Calculated properties

| compound | symmetry | system | theory | remark | result |
|---|---|---|---|---|---|
| NaKAsH | P3m1, no. 156 | - | r²SCAN+D3(BJ)-ATM | - | lowest optical phonon at the zone centre (negative if imaginary) 65.58 cm⁻¹; mean electronic relative permittivity 4.634; long-wavelength refractive index (mean over directions) 2.153 |
| CoNbSi | F-43m, no. 216 | - | MS2 | - | mean electron effective mass 0.24 electron masses |
| Cu2HgCd2S5 | R3m, no. 160 | - | DFT (r2SCAN) | - | density of states within about 0.2 eV of the Fermi level 0.524 states/eV per atom |
| Zr2Ta2SiGe | Imma | +2% biaxial strain in the (001) plane, other dimensions held | DFT (r2SCAN) | - | mean distance to the nearest neighbour 2.782 Å; shortest distance from Zr to its first shell of neighbours 2.842 Å; longest distance from Zr to its first shell of neighbours 2.877 Å |
| NiCo2Ge2 | R3m, no. 160 | under uniaxial strain of -0.8% in the [11-20] direction | DFT (r2SCAN) | - | lowest optical phonon at the zone centre (negative if imaginary) 126.2 cm⁻¹ |
| ordered Sc0.625Ga0.375N | R-3m, no. 166 | - | PET-MAD-S 1.6 (machine-learned potential) | - | bulk modulus 221 GPa |
| Ba4P2O | Cmce, no. 64 | +1% (001) biaxial strain | DFT (r2SCAN) | - | lattice constant a 7.242 Å; lattice constant b 16.79 Å; lattice constant c 7.415 Å; density 4.620 g/cm³; mean distance to the nearest neighbour 2.890 Å; shortest distance from O to its first shell of neighbours 2.607 Å |
| ZnCaCl4 | I41/a, no. 88 | - | PET-MAD-S 1.6 (machine-learned potential) | - | bulk modulus 43 GPa |
| Sn2ZrS3Se3 | P3m1, no. 156 | -1% (0001) biaxial strain | r²SCAN+D3(BJ)-ATM | - | theoretical smallest direct gap 1.118 eV |
| SnAgTi | F-43m, no. 216 | - | DFT (PBEsol) | not the ground state | theoretical band gap 0.00 eV |
| GaInAlBSb2As2 | Pm, no. 6 | - | DFT (r2SCAN) | - | mean distance from As to its nearest neighbour 2.148 Å; mean distance from Sb to its nearest neighbour 2.494 Å |
| TaNaOCl4 | C2, no. 5 | - | DFT-LDA | - | lowest optical phonon at the zone centre (negative if imaginary) 43.68 cm⁻¹ |
| half-Heusler IrTiSb | - | - | RPA@r²SCAN | - | formation energy -0.85 eV per atom |
| GaAg2Sr | R-3m, no. 166 | under uniaxial strain of -1.6% in the [1-100] direction | hybrid DFT (HSE06) | - | volume 24.8 Å³ per atom |
| MnHg4Se2Te3 | Imm2, no. 44 | - | vdW-DF2 | not the ground state; doubtful: it includes the strain energy of another functional's geometry | formation energy 0.05 eV per atom |
| ordered Cd0.6Zn0.4Te | R3m, no. 160 | +3% strain along [11-20], no Poisson relaxation | DFT (r2SCAN) | - | energy relative to the unstrained cell 5.936 meV/atom; uniaxial stress, positive in tension 1.905 GPa |
| Al2In2Sc3Zr | I4mm, no. 107 | - | hybrid DFT (HSE06) | - | volume 20.7 Å³ per atom |
| MgNiCuSn | F-43m | - | DFT (PBEsol) | - | elastic Debye temperature 324.4 K |
| FePtF6 | R-3 | - | PET-OMat-S (machine-learned potential) | - | elastic constant C44 36.60 GPa; Poisson's ratio (Hill average) 0.225; longitudinal speed of sound in a polycrystal 3.279 km/s; transverse speed of sound in a polycrystal 1.952 km/s; elastic Debye temperature 269.5 K |
| ZrCu2Ge2 | I4/mmm | - | OFR2 | - | density of states within about 0.2 eV of the Fermi level 0.335 states/eV per atom |
| PtHfO4 | I41md, no. 109 | - | HSEsol | - | mean electron effective mass 0.93 electron masses |
| RuAg2Br6 | Fm-3m, no. 225 | - | DFT (r2SCAN) | not the ground state | lowest optical phonon at the zone centre (negative if imaginary) -136.6 cm⁻¹ |
| Hf2SrCa2O7 | I4/mmm, no. 139 | - | hybrid DFT (HSE06) | - | theoretical smallest direct gap 5.500 eV |
| Lu2Sr3O5Te | P4/mmm, no. 123 | - | DFT (r2SCAN) | doubtful | hole mass (harmonic mean over directions) 0.712 m_e |
| Ag4AuZr | P6/mmm, no. 191 | - | DFT (r2SCAN) | - | formation energy -0.02 eV per atom |
| HfZn5 | Cmmm | - | hybrid DFT (HSE06) | - | lowest optical phonon at the zone centre (negative if imaginary) 91.57 cm⁻¹ |
| wolframite-type GaTaO4 | P2/c | -2.4% biaxial strain in the (001) plane | hybrid DFT (HSE06) | - | lowest optical phonon at the zone centre (negative if imaginary) 119.1 cm⁻¹ |
| Nb2Ba2O7 | C2/m, no. 12 | - | DFT (r2SCAN) | - | formation energy -3.08 eV per atom |
| Ir7Zr | Fm-3m, no. 225 | - | MACE-MPA-0 (machine-learned potential) | - | volume 15.1 Å³ per atom |
| BaCdSn | P63mc | - | WC | - | volume 30.8 Å³ per atom |
| ordered W0.25Mo0.75S0.25Se1.75 | P3m1, no. 156 | at 4.5 GPa | evGW0@r²SCAN | - | theoretical band gap 0.81 eV |
| ZnAlCu2Mg8 | P422, no. 89 | - | hybrid DFT (HSE06) | - | formation energy -0.07 eV per atom |